Simulation summary

compound & symmetry & case & theory & remark & result & expt. \\
\hline
ordered Ba$_{0.5}$Sr$_{0.5}$Nb$_{2}$O$_{6}$ & P2/m & - & HSE06 & - & calculated minimum direct energy gap 4.594 eV & Ba0.5Sr0.5Nb2O6 (alloy, P4bm): smallest direct gap = 4.4 eV (photoelectrolysis quantum efficiency) \\
Zr$_{2}$SiC & P6$_{3}$/mmc & +0.5% biaxial strain in the (0001) plane & r2SCAN & - & lattice strain perpendicular to the (0001) planes -0.377 % & - \\
YUO4 & I41/amd & - & r2SCAN & doubtful & mean density of states in a window of roughly ±0.4 eV centred on E$_{F}$ 0.452 states/eV per atom; degree of spin polarisation around E$_{F}$ 94.81 % & - \\
InSeBr & P63mc & - & PET-OMat-S+D3(BJ) (machine-learned potential) & - & volume 28.2 Å³ per atom & - \\
ZrTiCo2 & Fm-3m & - & PET-OMat-S (machine-learned potential) & - & bulk elastic modulus 136 GPa & - \\
InGaZnO$_{4}$ & R3m & - & HSE06 & - & volume 11.7 Å³ per atom & - \\
AlBiSe & Pnma & on the lattice of AlBiTe & mBEEF & - & threshold energy for strong absorption (10 per micrometer) 1.875 eV; reflectivity at 589 nm 32.27 %; n(589 nm) 3.497; n(193 nm) 1.405; absorption index k at 193 nm 1.786 & - \\
GaPbBi$_{2}$ & Fm$\bar{3}$m & on the lattice of GaSnBi2 & LAK & - & calculated band gap 0.00 eV & - \\
Ti$_{6}$In$_{2}$O & Fm$\bar{3}$m & - & LDA & doubtful: it includes the strain energy of another functional's geometry & formation energy from the elements -0.87 eV atom⁻¹ & - \\
KLiPb$_{2}$S$_{3}$ & Cm & - & HSE06 & - & calculated minimum direct energy gap 2.350 eV & - \\
WCo$_{2}$Zn & P4/mmm & -0.8% biaxial strain in the (001) plane & rMS-RPBEl & - & volume 12.1 Å³ per atom & - \\
KAlSiO4 & I-4 & -1.5% biaxial strain in the (001) plane, other dimensions held & optB88-vdW & - & direction-averaged hole mass m$_{h}$ (harmonic mean) 2.447 m0 & - \\
RbYbSe$_{2}$ & R$\bar{3}$m & +1% biaxial strain in the (0001) plane, other dimensions held & mBJ & 4f levels left out & calculated band gap 3.18 eV & - \\
MgSnPBi & I2$_{1}$2$_{1}$2$_{1}$ & - & r2SCAN & - & volume 30.3 Å³ per atom & - \\
C$_{24}$H$_{20}$ClNO$_{2}$Se$_{2}$ & P$\bar{1}$ & - & r²SCAN+D3(BJ) & - & lowest Γ-point phonon frequency excluding acoustic modes (imaginary reported as negative) 24.37 cm^-1 & - \\
Hf$_{3}$MoSe$_{6}$ & R$\bar{3}$ & - & HSE06 & - & largest on-site spin moment 1.695 μB & - \\